First-principles data

DFT-PBEsol run on BaAu2SnSe4 (I222) finished: volume = 28.1 Å3/atom
DFT (LDA) run on Ga2Al2As3P (R3m) finished: volume = 21.6 Å3/atom
r2SCAN+D3(BJ) run on Sb2Se2ICl (C2/m) finished: volume = 30.7 Å3/atom
DFT-r2SCAN run on ScInPbCl6 (P312) finished: volume = 31.9 Å3/atom
DFT-r2SCAN run on MoRuNi2 (I-4m2) finished: volume = 12.5 Å3/atom
HISS run on TaNb2Hg6In3 (Cmmm) finished: volume = 22.2 Å3/atom
DFT (LDA) run on ZrPd2Au (I4/mmm) finished: volume = 16.0 Å3/atom
r2SCAN+D4 run on POFCl2 (P21/c), at 6 GPa finished: volume = 16.4 Å3/atom
PBEsol+SOC run on MgTiSe3 (R-3) finished: volume = 21.7 Å3/atom
MS-B86bl run on InBN2 (P-4m2), at 3 GPa finished: volume = 10.0 Å3/atom
DFT-r2SCAN run on CaAg2Sn3 (P6/mmm) finished: volume = 25.8 Å3/atom
PET-OMat-S (machine-learned potential) run on TbCuP2 (I-4m2) finished: volume = 17.8 Å3/atom
DFT-HSE06 run on CsCuSe (Cmcm), -1.2% uniaxial strain along [100] finished: volume = 37.5 Å3/atom
DFT-PBEsol run on CaZrV2O8 (I-4m2) finished: volume = 12.5 Å3/atom
HSEsol run on W2Mo2GeSi7 (P4mm) finished: volume = 13.3 Å3/atom
PET-OMAD-S (machine-learned potential) run on TaAgInSn (Pmmm) finished: volume = 19.2 Å3/atom
DFT-PBEsol run on Ba3Sr3P3ICl2 (Cm), -3.6% biaxial strain in the (001) plane finished: volume = 31.8 Å3/atom
PET-OMAD-S (machine-learned potential) run on Ti2Ru2CN (Imm2) finished: volume = 11.7 Å3/atom
DFT-r2SCAN run on CaC2N2Se2 (C2/c), +2.4% uniaxial strain along [010] finished: volume = 19.0 Å3/atom
DFT-r2SCAN run on Pb2SeTe (R-3m) finished: volume = 32.1 Å3/atom
PET-MAD-S 1.6 (machine-learned potential) run on KAlSi (P-6m2) finished: volume = 27.9 Å3/atom
DFT-PBEsol run on MoNiGa (P-62m) finished: volume = 13.2 Å3/atom
DFT-r2SCAN run on InCu (P6_3/mmc), at 10 GPa finished: volume = 16.9 Å3/atom
PET-OMAD-S (machine-learned potential) run on Ni3In2Se2 (R-3m), -2.25% biaxial strain in the (11-20) plane finished: volume = 16.2 Å3/atom